Simulation summary

a Si dangling bond (backed by three N) with added Cl near the interface of SiO2 on Si3N4, 2.0 Å into the amorphous Si3N4 from interface 1 | r²SCAN (remark: one site in one model; shallow levels aren't counted; a lower structure may be missing) | stable charge state across the a-Si₃N₄ band gap: 0.00 e